Computed values

formula  symmetry  theory  shear modulus of elasticity [GPa]  Young's modulus of elasticity [GPa]
NiCo2O4  Imma  r2SCAN meta-GGA  71  193